crystal & symmetry & case & functional & remark & result \\
\hline
Sr2CoSi2O7 & P-421m, #113 & - & r2SCAN+U & - & maximum longitudinal piezoelectric strain coefficient 0.056 pC/N; maximum longitudinal piezoelectric stress coefficient 0.00 C m⁻²; largest transverse piezoelectric stress coefficient e31,f of a film clamped in plane 0.10 C m⁻²; piezoelectric d coefficient for hydrostatic loading 0.0 pC/N; max. piezoelectric shear coefficient d_shear 1.9 pC/N \\
Ag2HgSiSeS3 & Cm, #8 & - & r2SCANh & - & V/N 23.1 Å^3/atom \\
ScSbS3 & Pnma, #62 & temperature: 900, bands: hse06, carriers: holes, doping: 19 & derived from AMSET without the carriers' screening of phonons (r2SCAN's bands fitted to HSE06's, with spin-orbit coupling), and from the phonons' Boltzmann equation (r2SCAN+rVV10) & - & figure of merit zT at 900 K and optimal hole doping, with κ_l scaled from its 300 K value 0.312 \\
RaAs8 & P-1, #2 & - & DFT (r2SCAN) & - & K_0 31 GPa \\
lithium scandium oxide & I41/amd, #141 & - & DD-r2SCANH & - & calculated energy band gap 6.95 eV \\
RbThF5 & P21/c, #14 & element: Th & DFT (r2SCAN) & - & electric field gradient V_zz at the Th site -19.33 10²¹ V/m²; η_Q(Th) 0.66; nuclear quadrupole coupling constant of ²²⁹Th 1453.3 MHz; frequency of ²²⁹Th's highest NQR line 406.5 MHz \\
FePt5Ga2(111) surface & Cmmm, #65 & - & DFT (r2SCAN) & - & surface energy per unit area 1.77 J/m² \\
TmNi3Ga2 & P6/mmm, #191 & - & DFT (r2SCAN) & 4f levels left out & calculated energy band gap 0.00 eV \\
CrTiN2 & R-3m, #166 & - & DFT (r2SCAN) & - & formation energy per atom -1.37 eV per atom \\
ZrVF6 & Fm-3m & - & DFT (r2SCAN) & - & formation energy per atom -3.67 eV per atom \\
chalcopyrite zinc tin diphosphide & - & - & DFT (r2SCAN) & - & calculated Kane energy parameter of the lowest vertical band-to-band transition 12.60 eV \\
Cu2CdSiSeS3 & Pmn21, #31 & - & DFT (r2SCAN) & - & density ρ 4.63 g/cm^3; energy relative to competing phases 17 meV per atom; crystal binding energy relative to isolated atoms 3.71 eV per atom \\
MgZn3O4 & Cm & - & Boltzmann equation in the hybrid HSE06 & - & fractional contribution of the wave-like channel to κ_ph at T = 300 K (BTE, HSE06 force constants) 1.00 %; lattice thermal conductivity anisotropy ratio κ_max/κ_min at 300 K (BTE, HSE06) 1.19; HSE06 lattice thermal conductivity along the least conductive direction at 300 K 30.7 W/(m K); mean frequency-normalised phonon linewidth at 300 K from HSE06 Boltzmann transport 0.90 %; direction-averaged lattice thermal conductivity κ_lat at 300 K from the HSE06 phonon BTE 32.64 W/(m K) \\
cadmium silicon diphosphide & I-42d, #122 & - & phonons at Γ and the response to a field (r2SCAN+rVV10) & - & static dielectric constant used in AMSET 12.0; effective polar-optical-phonon (POP) energy 40 meV \\
Zr8O3N4 & R-3m & - & DFT (r2SCAN) & - & formation energy per atom -2.12 eV per atom \\
ScAgSn2(100) surface & P4/mmm, #123 & - & DFT (r2SCAN) & - & surface energy per unit area 0.70 J/m² \\